Calculated properties

At the HSE06 level, N on O's site next to a vacancy of Al in theta-Al2O3 (C2/m) (charge 0, spin 1, on the Al site with 4 O at a mean 1.77 Å and the O site with 3 Al at a mean 1.83 Å, about Cs symmetry, nucleus: O with 4 Al at 1.84 to 1.99 Å, 2.55 Å from the atom with the most spin, mean of 2 alike) shows a net p spin on the atom (in its PAW sphere) of 0.015 electrons.